Formula; Space group; Case; Functional; Result
tetragonal Hf1 Pt1 Rh1 Zn1; I4̄m2, no. 119; -; HSE06 hybrid DFT; "density of electronic states g(E) within roughly 0.2 eV on either side of the Fermi level 0.228 states/eV per atom; mean magnitude of the group velocity on the Fermi surface 8.939 10⁵ m/s; G_Hill 79.67 GPa; Young's modulus E in the Hill approximation 210.7 GPa; C11 252.8 GPa; C12 162.1 GPa"
hexagonal Ba1 Ge1 Zn1; P6₃/mmc, no. 194; -; HSE06 hybrid DFT; density of electronic states g(E) within roughly 0.2 eV on either side of the Fermi level 0.151 states/eV per atom
Co2AlGe2; P-3m1; +2% biaxial strain in the (0001) plane; HSE06 hybrid DFT; "density of electronic states g(E) within roughly 0.2 eV on either side of the Fermi level 0.253 states/eV per atom; E_strained − E_unstrained 7.255 meV per atom; ⟨σ_∥⟩ (tension positive) 4.501 GPa"
hexagonal Si1 Sr1 Zn1; P6₃/mmc, no. 194; -; HISS; density of electronic states g(E) within roughly 0.2 eV on either side of the Fermi level 0.095 states/eV per atom